First-principles data

1. Al3Ni (Pnma, No. 62), 0.2 at% Ni above stoichiometry: PBEsol + dilute-defect thermodynamics (remark: the same calculation in r2SCAN missed its lab check on diffusion in compounds; a lower path may exist) effective activation energy at 300 °C of diffusion by the Ni vacancy, formation plus migration (along a) 4.47 eV, effective activation energy at 300 °C of diffusion by the Al antisite-vacancy pair, formation plus migration (along a) 7.25 eV, effective activation energy at 300 °C of diffusion by the Ni antisite-vacancy pair, formation plus migration (along a) 2.14 eV
2. NiSi (Pnma), 0.2 at.% excess Ni: r²SCAN + dilute-defect thermodynamics (remark: this method missed its lab check on diffusion in compounds; a lower path may exist) effective activation energy at 300 °C of diffusion by the Ni vacancy, formation plus migration (along c) 4.76 eV, effective activation energy at 300 °C of diffusion by the Ni antisite-vacancy pair, formation plus migration (along c) 2.22 eV, effective activation energy at 300 °C of diffusion by the Si antisite-vacancy pair, formation plus migration (along c) 8.50 eV, effective activation energy at 300 °C of diffusion by the divacancy, formation plus migration (along c) 3.51 eV
3. Ni2Si (Pnma), 0.2 at.% excess Si: r²SCAN + dilute-defect thermodynamics (remark: this method missed its lab check on diffusion in compounds) effective activation energy at 300 °C of diffusion by the Ni vacancy, formation plus migration (along a) 1.40 eV, effective activation energy at 300 °C of diffusion by the Si antisite-vacancy pair, formation plus migration (along a) 1.11 eV, effective activation energy at 300 °C of diffusion by the Ni interstitial, formation plus migration (along a) 4.46 eV, effective activation energy at 300 °C of diffusion by the Si interstitial, formation plus migration (along a) 3.52 eV
4. nickel disilicide (NiSi2) (Fm-3m, No. 225), 0.2 at% Si above stoichiometry: RPBE + dilute-defect thermodynamics (remark: the same calculation in r2SCAN missed its lab check on diffusion in compounds; which defect holds an off-stoichiometry is unsure) effective activation energy at 300 °C of diffusion by the Ni vacancy, formation plus migration 1.94 eV, effective activation energy at 300 °C of diffusion by the Si vacancy, formation plus migration 2.24 eV, effective activation energy at 300 °C of diffusion by the Ni antisite-vacancy pair, formation plus migration 4.41 eV, effective activation energy at 300 °C of diffusion by the divacancy, formation plus migration 2.33 eV, effective activation energy at 300 °C of diffusion by the Ni interstitial, formation plus migration 4.27 eV, effective activation energy at 300 °C of diffusion by the Si interstitial, formation plus migration 3.50 eV